Calculated properties

Calculations on Sc3CuZn2 in Cmmm with DFT (r2SCAN) yield an ε′(633 nm) of 1.1 and an optical dielectric constant (imaginary part, 633 nm) of 13. With DFT (r2SCAN), we obtain for triclinic AlF6Pd in P-1 a Weiss temperature of -0.97 K. Calculations on orthorhombic AlF6KMg in Imma with r2SCAN + SOC yield a valence-band spin splitting of 0.00 meV, a valence-band spin-splitting coefficient α of 0.00 eV Å, a spin-orbit-induced spin splitting in the conduction band of 0.00 meV and a conduction band spin splitting parameter α_c of 0.00 eV Å. Calculations on CsCoC4O4 in I-4 with DFT (r2SCAN) yield an energy separation between the two highest valence bands of 0.02 eV. With r2SCAN+rVV10 shifted to the HSE06 gap, we obtain for triclinic C6H16Cl4N2O4Pd in P-1 a n_∞ of 1.67, an ion-clamped dielectric constant of 2.78, a real refractive index (589 nm) of 1.70, a Δn (long-wavelength limit) of 0.181, a Δn at 589 nm of 0.201 and an Abbe number of 33. With DFT (r2SCAN), we obtain for monoclinic CrIrSe4 in P21/c a maximum ρλ over the transport axes of 37.8 ×10⁻¹⁶ Ω m² and a spin polarization of the current of -34 %. With DFT (r2SCAN), we obtain for monoclinic Hf2In3N3Zr4 in C2/c a Fermi-level density of states g(E_F) in the presence of SOC of 0.38 per eV per atom. With DFT (r2SCAN), we obtain for WRu4Al3 in I4/mmm a 5d-projected electron count per W site in the occupied bands of 4.5, a band center ε_5d − E_F of occupied W states of -3.74 eV, a 4d-projected electron count per Ru site in the occupied bands of 7.5, a band center ε_4d − E_F of occupied Ru states of -2.57 eV, a 3p-projected electron count per Al site in the occupied bands of 2.1 and a band center ε_3p − E_F of occupied Al states of -3.81 eV. With DFT (r2SCAN), we obtain for trigonal BaLaO6Pu in P-31c an in-plane (ab) electron effective mass of 14 m_0 and an electron mass parallel to the c-axis of 23 m_0. Calculations on Ba2YO4 in I4/mmm with DFT (r2SCAN) yield a CIELAB lightness L* of 49, a CIELAB a* (+ red, − green) of 27, a b* of 37 and a C* (CIELAB color) of 45. With r2SCAN+rVV10, we obtain for monoclinic CLa6N2 in C2/m an average QTAIM atomic volume of La of 31.7 Å^3, an average QTAIM atomic volume of C of 17.8 Å^3 and an average QTAIM atomic volume of N of 15.0 Å^3. With r2SCAN + SOC, we obtain for tetragonal Zn2TiO4 (zinc orthotitanate) in P4322 a valence-band spin splitting of 7 meV, a valence-band spin-splitting coefficient α of 0.06 eV Å and a spin-orbit-induced spin splitting in the conduction band of 0.00 meV. With DFT (r2SCAN), we obtain for Sc2Au3 in I4/mmm an intraband plasma frequency of 4.35 eV, an rms electron group velocity at E_F of 5.46 ×10⁵ m/s, a bulk resistivity × electron mean free path of 14.8 ×10⁻¹⁶ Ω m², a ħω_p,min of 3.98 eV, a largest principal plasma frequency of 4.52 eV and a ρ × λ (best axis) of 14.1 ×10⁻¹⁶ Ω m². With r2SCAN+U+rVV10, we obtain for monoclinic F11OV3 in P21 a net spin moment of 0.07 μB per atom. Calculations on AgCuIn10S16 in P-4m2 with DFT (r2SCAN) yield a 4d-projected electron count per Ag site in the occupied bands of 9.8, a centre of gravity of the occupied Ag 4d states with respect to the top of the valence band of -3.09 eV, a 3d-projected electron count per Cu site in the occupied bands of 9.8, a centre of gravity of the occupied Cu 3d states with respect to the top of the valence band of -1.07 eV, a 5s-projected electron count per In site in the occupied bands of 0.9 and a centre of gravity of the occupied In 5s states with respect to the top of the valence band of -6.54 eV. Calculations on hexagonal Cu4Ga2ScZr in P-6m2 with DFT (r2SCAN) yield an unscreened Drude plasma frequency ħω_p of 4.01 eV, a minimum unscreened plasma energy over polarizations of 2.98 eV, an energy of the lowest-lying plasmon of 14.27 eV, a solar absorptance at zero transmittance of 49 %, a daylight transmittance of a 10 nm film of 22 % and a spectral width of the indefinite-permittivity range of 0.00 eV. Calculations on orthorhombic AuCeZn in Pnma with DFT (r2SCAN) yield a 3d-projected electron count per Zn site in the occupied bands of 9.9 and a band center ε_3d − E_F of occupied Zn states of -7.41 eV. With DFT (r2SCAN), we obtain for rhombohedral CaIn4Sc3 in R-3m a formation energy per atom of -0.49 eV atom⁻¹. With r2SCAN+rVV10 shifted to the HSE06 gap, we obtain for tetragonal Br2ErO2Y in P4mm (remark: 4f levels left out) an absorption threshold for vertical transitions at α = 1 μm⁻¹ of 6.05 eV, a theoretical absorption onset relative to the band gap of 0.47 eV, an absorption threshold for vertical transitions at α = 10 μm⁻¹ of 6.49 eV, an absorption coefficient at 589 nm from direct transitions of 0.00 per μm and a photovoltaic efficiency limit of a 0.5 μm film from direct optical transitions of 0.0 %. With r2SCAN shifted to the HSE06 gap, we obtain for Pm5Re2O12 in C2/m a n_∞ of 2.47, an ion-clamped dielectric constant of 6.12, a real refractive index (589 nm) of 2.21, a Δn (long-wavelength limit) of 0.895, a Δn at 589 nm of 0.166 and an absorption threshold for vertical transitions at α = 1 μm⁻¹ of 1.31 eV. With DFT (r2SCAN), we obtain for orthorhombic Ag5Al7 in Amm2 a mean atomic volume of 16.4 Å³ per atom. With r2SCAN+rVV10, we obtain for monoclinic CaGeTe2 in Pm a CBM effective mass of 0.29 m_0. Calculations on monoclinic CuPTa2 in P21/m with DFT (r2SCAN) yield an ε′(633 nm) of 4.6 and an optical dielectric constant (imaginary part, 633 nm) of 22. With r2SCAN shifted to the HSE06 gap, we obtain for Fr2MgFe(CN)6 in Fm-3m a n_∞ of 1.77, an ion-clamped dielectric constant of 3.12, a real refractive index (589 nm) of 1.79, an Abbe number of 39, an absorption threshold for vertical transitions at α = 1 μm⁻¹ of 6.04 eV and a theoretical absorption onset relative to the band gap of 0.32 eV. With r2SCAN+rVV10, we obtain for triclinic C10H15LiO2S in P-1 a single-crystal elastic constant C24 of 2.8 GPa, a single-crystal elastic constant C25 of -3.6 GPa, a single-crystal elastic constant C26 of 0.0 GPa, a single-crystal elastic constant C34 of -0.9 GPa, a single-crystal elastic constant C35 of 2.7 GPa and a single-crystal elastic constant C36 of 1.1 GPa. Calculations on triclinic C18H17NO3S in P-1 with r2SCAN+rVV10 yield a mean atomic volume of 9.1 Å³ per atom. Calculations on tetragonal Cs3F7Si in P4/mbm with DFT (r2SCAN) yield an energy separation between the two highest valence bands of 0.00 eV. With r2SCAN+rVV10, we obtain for monoclinic AsFS in P21/m a 4s-projected electron count per As site in the occupied bands of 1.7, a centre of gravity of the occupied As 4s states with respect to the top of the valence band of -9.21 eV, a 4p-projected electron count per As site in the occupied bands of 2.0, a centre of gravity of the occupied As 4p states with respect to the top of the valence band of -3.65 eV, a 3p-projected electron count per S site in the occupied bands of 4.2 and a centre of gravity of the occupied S 3p states with respect to the top of the valence band of -2.27 eV. Calculations on orthorhombic BaCoGe in Cmme with r2SCAN + SOC yield an orbital magnetic moment of cobalt with spins along the a axis of 0.082 Bohr magnetons and a Co orbital moment for magnetization along the b axis of 0.074 Bohr magnetons. With DFT (r2SCAN), we obtain for rhombohedral AgBiF6Li2 in R3 a mean atomic volume of 11.8 Å³ per atom. Calculations on Ta4Ir in I4/m with DFT (r2SCAN) yield a Ta 5d projected DOS at the Fermi level (states/eV per Ta atom) of 0.48 and an Ir 5d projected DOS at the Fermi level (states/eV per Ir atom) of 0.33. Calculations on rhombohedral Ni2O6SrTe in R3 with r2SCAN+U yield a 3d-projected electron count per Ni site in the occupied bands of 8.2, a centre of gravity of the occupied Ni 3d states with respect to the top of the valence band of -2.66 eV, a 5s-projected electron count per Te site in the occupied bands of 0.7, a centre of gravity of the occupied Te 5s states with respect to the top of the valence band of -9.54 eV, a 5p-projected electron count per Te site in the occupied bands of 1.3 and a centre of gravity of the occupied Te 5p states with respect to the top of the valence band of -5.49 eV.